r2SCAN-D4//ωB97X-D3(BJ) gives HfH3Cl → HfH3 + Cl (gas phase) (remark: not checked against measurements) a 0 K bond dissociation energy of 5.61 eV.
ωB97M-V//ωB97X-D3(BJ) gives the gas-phase dissociative electron attachment e⁻ + BH2(OiPr) → BH2 + OiPr⁻ (remark: not checked against measurements) a thermodynamic threshold (T = 0 K) of 4.37 eV.
r2SCAN+rVV10 predicts that the Ir(111) surface carrying 3.9 adsorbed bromine atoms per nm², with no termination before adsorption (simulation cell with a 0.76 nm² cross-section parallel to the surface) (remark: from a provisional projection) has an initial mean ICOHP of intact Ir–Ir backbonds, surface Ir later bonded to 1 added Br of -1.53 eV and a mean ICOHP per intact Ir–Ir back bond in the modified surface, surface Ir carrying 1 added Br of -1.47 eV.
RPBE ΔSCF on r2SCAN+rVV10 geometries gives a surface Cu atom (bonded to 9 Cu, and to O of the adsorbate; 0.1 Å above the adsorbate-free surface's top heavy atom) beside intact adsorbed acetylacetone (enol) on clean Cu(111) (θ = 1.14 nm⁻²) (remark: its lab check passed, but had no case like this) a binding energy of the Cu 2p3/2 photoemission line (zero at the Fermi level, calibrated using one measured line) of 932.46 eV and an E_B(Cu 2p3/2) − E_B(substrate Cu 2p3/2) of -0.35 eV.
r2SCAN+rVV10 gives a Ta atom (in C10H31N5Ta; bonded to 5 N, and to O of the surface) of reacted Ta(NMe2)5 (turned into C10H31N5Ta (with H from the slab, on O)) on amorphous SiO2 with 4.1 OH per nm² (coverage 0.69 per nm²) (remark: one small patch, and a learned potential made the glass; the surface is metastable, as it has a lower form; other products may be lower) a length of the shortest tantalum–nitrogen bond of 2.00 Å, a longest Ta–N bond length of 2.47 Å, a tantalum–oxygen bond distance to the surface of 2.03 Å and a Δz above the uppermost heavy atom of the adsorbate-free surface of 1.3 Å.
ωB97M-V//r2SCAN+rVV10 predicts that the reaction C2H4(g) → C2H4* (addition to dangling bonds; one C atom bonds to the bare site) at a bare C atom on 4H-SiC(000-1), otherwise H-terminated (H on an adjacent C, 0.98 nm² surface cell) (remark: r2SCAN+rVV10 missed its lab check on barriers) has a forward reaction barrier from the adsorbed state of 0.21 eV, a transition state energy with respect to the isolated reactants of -0.03 eV, a backward reaction barrier of 0.92 eV and a max(E_j − E_i) over all states i and later states j of the reaction path of 0.21 eV.
LC-ωPBE-D3(BJ)/SMD//B3LYP-D4 predicts that the aqueous cleavage of the Ga-O bond of [Ga(OH)3-OSi(OH)3]⁻ (a cluster model of a silicate of Ga) by HF with H3O⁺ (3 additional explicit water molecules, 1 M preassociated etchant, incoming ligand binds to the metal first) (remark: this method missed its lab check; the metal has fewer neighbors than in many solids, so may react far more easily than its film; the metal may hold too few waters; ωB97M-V's barriers on metals are below measured ones; forms with a further bridge, which can be much lower, were left out) has a Gibbs free energy barrier at 25 °C (largest rise from the reactants or any preceding minimum) of 27.3 kJ mol⁻¹ and a per-bond log10 TST rate (rate in s⁻¹) for 1 M preassociated etchant at T = 25 °C of 8.0.
LAK ΔSCF on r2SCAN geometries predicts that an In atom (with a share of the trapped electrons; neighbours O at 2.07, 2.14 and 2.23 Å; nearest metal Zn at 2.59 Å; 2.91 Å from the defect) at interstitial H (charge -1; as a hydroxyl; nearest metals Zn at 2.4 Å, Zn at 2.7 Å, In at 2.7 Å, In at 2.7 Å and In at 2.8 Å) in a-InGaZnO (In:Ga:Zn = 1:3:6) (remark: not checked against measurements; a learned potential made the glass; metals trap two of the electrons, and in HSE06 such forms are almost never as stable as charge +1; includes a lasting rearrangement of the glass; without the cell's charged background, about 0.2 eV higher per unit of positive charge) has a XPS chemical shift ΔE_b of the In 3d level relative to its mean in the defect-free film of -0.06 eV.
PBE0-D3(BJ)//ωB97X-D3(BJ) predicts that the gas-phase dissociative ionization e⁻ + RhCp(OH2) → RhCp + H2O⁺ + 2 e⁻ (remark: not checked against measurements) has a thermodynamic threshold (T = 0 K) of 12.95 eV.
r²SCAN gives O at the Cu(111)/TiN(111) coincidence interface with Ti-terminated TiN (1 solute per 0.66 nm², 4:3 surface unit cell match, twist angle 30°, TiN strain -2.4% and -2.4%) (remark: this method missed its lab check; an idealized interface, with no sites tried inside the TiN; the conductor would break within itself first) a change in ideal work of separation per segregant atom, Rice-Wang thermodynamic model, segregant on the Cu fracture surface (negative if embrittling) of 1.20 eV and a change in work of separation per unit area (solute on the Cu fracture surface) of 0.29 J/m2.
PBEsol gives the band of the Ge-O stretch of O bonded to Ge and Hf (mixed with the Hf-O stretch of O bonded to Ge and Hf; motion of the slab's own bonds; the lower in wavenumber of 2 such; one mode per cell) at the reacting site after the step O-H* + Hf(NMe2)4 → O-Hf(NMe2)3* + HNMe2 on Ge(100)-(2×1), with one OH and one H on each dimer, and every OH on the same side of the row (1.3 nm² cell) (remark: the product may have lower forms) a harmonic vibrational wavenumber ν̃ of 319 1/cm.
ωB97M-V//r2SCAN+rVV10 gives the etch step *Al + *OH + HCl(g) + H2O(g) → *Al-Cl + H2O(g) + H2O(g) (HCl turning OH into H2O, with H2O as the proton's relay) on amorphous Al2O3 with an OH coverage of 7.2 nm⁻² (simulation cell with a 1.11 nm² cross-section parallel to the surface) (remark: not checked against measurements; a barrierless path may exist; a higher saddle may lie on the way; one patch of a glass that a learned potential made; other bonds change too; the saddle covers only a later part of the step; the saddle covers only part of the step; the saddle may be that of another motion; the surface is metastable, as it has a lower form) an E_TS − E_products(ads) of 0.45 eV.
rev-vdW-DF2 gives the surface reaction CH2OH(a) → CH2(a) + OH(a) on NiSi(010) terminated by both Ni and Si atoms (cell with b < a < c) a C-O separation at the saddle point for the dissociating bond of 2.03 Å, a modulus of the imaginary harmonic frequency of the transition structure on a rigid slab of 378 1/cm, a net Bader charge of the adsorbate at the transition state of -1.17 e and a zero-point energy contribution to the forward activation barrier of -0.09 eV.
r2SCAN + dilute-defect thermodynamics predicts that Si_Pd–Pd_i complex in PdSi (Pnma) (lowest-energy configuration found) (remark: not checked against measurements) has an effective defect formation energy E_f,eff from the local Arrhenius slope of concentration at 300 °C, stoichiometric compound of 2.47 eV, an effective formation energy at 300 °C with 0.2 at.% excess Pd of 3.28 eV and an effective formation energy at 300 °C with 0.2 at.% excess Si of 1.74 eV.
r2SCAN-D4//ωB97X-D3(BJ) predicts that dissociative electron ionisation of isolated C2F5CH2OH to CF3CF2CH2O⁺ + H + 2e⁻ (cation rearranged) (parent molecule: 2,2,3,3,3-pentafluoro-1-propanol) has a thermodynamic threshold (T = 0 K) of 12.18 eV.
r2SCAN+rVV10 gives wurtzite GaN with Ca on 4.17% of the cation sites and Nb on 2.08% of the cation sites (stress-free, one quasi-random Ga45Ca2NbN48 cell) a (Z*_11 + Z*_22)/2 of N, mean, with axis 3 along c of -2.66 e and an average Born effective charge of N, ∥ c of -2.80 e.